Simulation summary

According to r2SCAN+rVV10, Cs3AuPbGe3 (space group P21/m) has a magnetic moment of 0.0 μB per atom.
At the r2SCAN0 level, BeCl2 (beryllium chloride) (space group P-43n) shows a magnetic moment of 0.0 μB per atom.